First-principles data

Compound, System, Method, Remark, ΔE vs. polar Pca21 film [meV per formula unit]
"P42/nmc tetragonal ZrO2, Ba on 6.25% of cation sites, compensating O vacancies on 3.12% of O sites", "in-plane lattice fixed to the polar phase's (111) plane at +2% biaxial strain, most stable orientation of this phase, one Zr30Ba2O62 special quasirandom structure", GGA-PBEsol, "the same calculation in r2SCAN+rVV10 missed its lab check; the polar phase is strongly distorted; the tetragonal cell is distorted, and is tetragonal only on average", -12.6
tetragonal (P42/nmc) Hf0.5Zr0.5O2 with Ce on 12.5% of the cation sites, "clamped to the polar phase's (111) plane at -2% biaxial strain, in its own lowest orientation, one quasi-random Hf14Zr14Ce4O64 cell", r2SCAN+rVV10, "this method missed its lab check; the tetragonal cell is distorted, and is tetragonal only on average", 9.6
Ca-doped monoclinic Hf0.5Zr0.5O2 (P21/c) with Ca on 6.25% of cation sites and charge-compensating vacancies on 3.12% of O sites, "in-plane lattice fixed to the polar phase's (001) plane at -2% biaxial strain, most stable orientation of this phase, one Hf15Zr15Ca2O62 special quasirandom structure", LDA, not checked against measurements, -12.7
"Hf0.5Zr0.5O2:Zn (Pca2₁, 3.12% cation-site substitution, 1.56% of O sites vacant for charge balance)", "in-plane lattice fixed to the polar phase's (111) plane at -2% biaxial strain, most stable orientation of this phase, one Zr16Hf15ZnO63 special quasirandom structure", GGA-PBEsol, not checked against measurements, 0.0
"P42/nmc tetragonal ZrO2, In on 6.25% of cation sites, compensating O vacancies on 1.56% of O sites", "in-plane lattice fixed to the polar phase's (111) plane at 0% biaxial strain, most stable orientation of this phase, one Zr30In2O63 special quasirandom structure", HSE06 on r2SCAN+rVV10 geometries, the same calculation in r2SCAN+rVV10 missed its lab check, 20.4
"Gd-substituted Pbca Hf0.5Zr0.5O2 (antipolar orthorhombic), Gd/(all cations) = 12.5%, compensating O vacancy site fraction = 3.12%", "in-plane lattice fixed to the polar phase's (111) plane at 0% biaxial strain, most stable orientation of this phase, one Hf14Zr14Gd4O62 special quasirandom structure", LDA, not checked against measurements, -1.4
polar orthorhombic (Pca21) ZrO2 with Sc on 12.5% of the cation sites and compensating vacancies on 3.12% of the O sites, "clamped to the polar phase's (001) plane at 0% biaxial strain, in its own lowest orientation, one quasi-random Zr28Sc4O62 cell", r²SCAN, not checked against measurements, 0.0
tetragonal (P42/nmc) HfO2 with Sc on 6.25% of the cation sites and compensating vacancies on 1.56% of the O sites, "clamped to the polar phase's (111) plane at -1% biaxial strain, in its own lowest orientation, one quasi-random Hf30Sc2O63 cell", r²SCAN, "the same calculation in r2SCAN+rVV10 missed its lab check; the tetragonal cell is distorted, and is tetragonal only on average", 42.2
"Y-substituted Pbca HfO2 (antipolar orthorhombic), Y/(all cations) = 12.5%, compensating O vacancy site fraction = 3.12%", "in-plane lattice fixed to the polar phase's (001) plane at 0% biaxial strain, most stable orientation of this phase, one Hf28Y4O62 special quasirandom structure", HSE06 on r2SCAN+rVV10 geometries, not checked against measurements, -1.7
In-doped monoclinic HfO2 (P21/c) with In on 6.25% of cation sites and charge-compensating vacancies on 1.56% of O sites, "in-plane lattice fixed to the polar phase's (111) plane at +2% biaxial strain, most stable orientation of this phase, one Hf30In2O63 special quasirandom structure", LDA, not checked against measurements, -13.3
non-polar orthorhombic (Pbcn) HfO2 with La on 6.25% of the cation sites and Nb on 6.25% of the cation sites, "clamped to the polar phase's (001) plane at 0% biaxial strain, in its own lowest orientation, one quasi-random Hf28La2Nb2O64 cell", HSE06 on r2SCAN+rVV10 geometries, not checked against measurements, 1.5
"HfO2:Y (Pca2₁, 6.25% cation-site substitution, 1.56% of O sites vacant for charge balance)", "in-plane lattice fixed to the polar phase's (111) plane at +1% biaxial strain, most stable orientation of this phase, one Hf30Y2O63 special quasirandom structure", r²SCAN, not checked against measurements, 0.0
tetragonal (P42/nmc) Hf0.5Zr0.5O2 with Er on 6.25% of the cation sites and compensating vacancies on 1.56% of the O sites, "clamped to the polar phase's (001) plane at +2% biaxial strain, in its own lowest orientation, one quasi-random Hf15Zr15Er2O63 cell", r2SCAN+rVV10, "this method missed its lab check; the tetragonal cell is distorted, and is tetragonal only on average", -14.7
tetragonal (P42/nmc) HfO2 with Sc on 12.5% of the cation sites and compensating vacancies on 3.12% of the O sites, "clamped to the polar phase's (001) plane at -2% biaxial strain, in its own lowest orientation, one quasi-random Hf28Sc4O62 cell", LDA, the same calculation in r2SCAN+rVV10 missed its lab check, -12.5
"Gd-substituted Pbca Hf0.5Zr0.5O2 (antipolar orthorhombic), Gd/(all cations) = 6.25%, compensating O vacancy site fraction = 1.56%", "in-plane lattice fixed to the polar phase's (001) plane at +2% biaxial strain, most stable orientation of this phase, one Hf15Zr15Gd2O63 special quasirandom structure", GGA-PBEsol, not checked against measurements, -18.6
"P42/nmc tetragonal ZrO2, Be on 3.12% of cation sites, compensating O vacancies on 1.56% of O sites", "in-plane lattice fixed to the polar phase's (001) plane at 0% biaxial strain, most stable orientation of this phase, one Zr31BeO63 special quasirandom structure", r²SCAN, the same calculation in r2SCAN+rVV10 missed its lab check; the tetragonal cell has distorted in this method, 2.6
Pca2₁ HfO2 with 12.5% Ti on the cation sites, "in-plane lattice fixed to the polar phase's (111) plane at 0% biaxial strain, most stable orientation of this phase, one Hf28Ti4O64 special quasirandom structure", r2SCAN+rVV10, not checked against measurements, 0.0
Sn-doped monoclinic HfO2 (P21/c) with 6.25% of cation sites substituted, "in-plane lattice fixed to the polar phase's (001) plane at 0% biaxial strain, most stable orientation of this phase, one Hf30Sn2O64 special quasirandom structure", GGA-PBEsol, not checked against measurements, -48.3
"P42/nmc tetragonal ZrO2, Al on 12.5% of cation sites, compensating O vacancies on 3.12% of O sites", "in-plane lattice fixed to the polar phase's (111) plane at 0% biaxial strain, most stable orientation of this phase, one Zr28Al4O62 special quasirandom structure", HSE06 on r2SCAN+rVV10 geometries, "the same calculation in r2SCAN+rVV10 missed its lab check; the polar phase is strongly distorted; the tetragonal cell is distorted, and is tetragonal only on average", -25.6
Pbca-ZrO2 (antipolar orthorhombic polymorph), "+3% biaxial strain relative to the polar phase's (011) plane, lowest-energy orientation for this phase", r²SCAN, not checked against measurements, 17.7
polar orthorhombic Hf0.5Zr0.5O2 (space group Pca2₁), "in-plane lattice fixed to the polar phase's (101) plane at +3% biaxial strain, most stable orientation of this phase, one Hf16Zr16O64 special quasirandom structure", LDA, not checked against measurements, 0.0
antipolar Pbca phase of HfO2 with 12.5% Ce substitution on the cation sublattice, "in-plane lattice fixed to the polar phase's (001) plane at +2% biaxial strain, most stable orientation of this phase, one Hf28Ce4O64 special quasirandom structure", r²SCAN, not checked against measurements, -8.2
Ga-doped monoclinic ZrO2 (P21/c) with Ga on 6.25% of cation sites and charge-compensating vacancies on 1.56% of O sites, "in-plane lattice fixed to the polar phase's (001) plane at +2% biaxial strain, most stable orientation of this phase, one Zr30Ga2O63 special quasirandom structure", GGA-PBEsol, not checked against measurements, -74.1
Be-doped monoclinic Hf0.5Zr0.5O2 (P21/c) with Be on 3.12% of cation sites and charge-compensating vacancies on 1.56% of O sites, "in-plane lattice fixed to the polar phase's (111) plane at +2% biaxial strain, most stable orientation of this phase, one Zr16Hf15BeO63 special quasirandom structure", GGA-PBEsol, not checked against measurements, -31.1